We ran DFT (r2SCAN) on ordered Hf0.5Ti0.5Se2 (010) (space group Pc, No. 7) (19.4 Å thick film) and found that its conduction band minimum below the vacuum level is 5.5 eV.

When ordered Ge0.25Si0.75 (010) (space group P2_1/m, No. 11) (H-terminated 7.8 Å slab) is calculated with DFT-PBE, the conduction band minimum below the vacuum level is 3.2 eV.

When the (11-20) surface of InGaPAs (space group P3m1) (8.1 Å film) is calculated with DFT-PBE, the conduction band minimum below the vacuum level is 3.7 eV.

We ran HSE03 on the (111) surface of C (space group Fd-3m) (4.1 Å film, hydrogen-capped) and found that its conduction band minimum below the vacuum level is 0.9 eV.

When Sc4YN5 (001) (space group I4/m, No. 87) (6.8 Å thick film) is calculated with DFT (LDA), the conduction band minimum below the vacuum level is 3.6 eV.

When a (001) film of ZrTiO4 (about 8 Å thick ({001} on the underlying tetragonal axes)) is calculated with DFT-PBEsol, the conduction band minimum below the vacuum level is 3.8 eV.

We ran DFT-PBE on the (11-20) surface of CuGaSSe (space group P3m1) (7.9 Å film) and found that its conduction band minimum below the vacuum level is 4.5 eV.

When ordered Cs0.5Na0.5Cl (11-20) (space group R-3m, No. 166) (8.9 Å thick film) is calculated with HSE06@PBE, the conduction band minimum below the vacuum level is 1.2 eV.

As measured, MoS2 (P63/mmc) has an electron affinity of 4 eV. When a two-dimensional crystal of rhombohedral MoS2 (thickness of 5 layers) is calculated with DFT (LDA) (remark: doubtful), the conduction band minimum below the vacuum level is 4.5 eV.

When the (100) surface of orthorhombic MgGeN2 (space group Pna21) (5.5 Å film) is calculated with PBE+D3, the conduction band minimum below the vacuum level is 3.4 eV.

We ran DFT (r2SCAN) on ordered Ge0.75Si0.25 (11-20) (space group R3m, No. 160) (H-terminated 7.9 Å slab) and found that its conduction band minimum below the vacuum level is 3.2 eV.

When ordered Cd0.5Zn0.5Se (11-20) (space group R3m, No. 160) (6.1 Å thick film) is calculated with DFT (LDA), the conduction band minimum below the vacuum level is 4.2 eV.

When CuPt-ordered Ga0.5Al0.5As (11-20) (10.2 Å thick film) is calculated with HSE06@PBE, the conduction band minimum below the vacuum level is 4.1 eV.

We ran DFT-PBEsol on Rb3BrI2 (110) (space group P4/mmm, No. 123) (9.1 Å thick film) and found that its conduction band minimum below the vacuum level is 1.8 eV.

We ran DFT-PBE on selenium-site sulfur (S_Se) (6-fold site) in a sheet of LiSbSe2 (substituted fraction x = 1/16) and found that its conduction band minimum below the vacuum level is 4.3 eV.

We ran r2SCAN+D3(BJ) on a two-dimensional crystal of ordered In0.5Ga0.5Se0.5Te0.5 (space group R3m, No. 160) (thickness of 3 layers) (remark: doubtful) and found that its conduction band minimum below the vacuum level is 4.6 eV.